DFT results

| compound | space group | case | functional | result |
|---|---|---|---|---|
| Ge9Si | Cm | - | GFN1-xTB (tight binding) | theoretical HOMO-LUMO gap 0.077 eV |
| ordered HgSe0.375S0.125Te0.5 | P3m1, #156 | - | Stillinger-Weber (force field) | Hill shear modulus 16.16 GPa; Young's modulus (Voigt–Reuss–Hill average) 43.54 GPa; C11 69.24 GPa; C12 37.72 GPa; C13 34.61 GPa; C33 75.04 GPa |
| GaAlNAs | P3m1 | (11-20) surface, 7.0 Å film | LDA | IP 4.99 eV |
| Rb2MnHgF6 | Fm-3m, #225 | - | PBEsol | total magnetic moment per atom 0.30 μB/atom |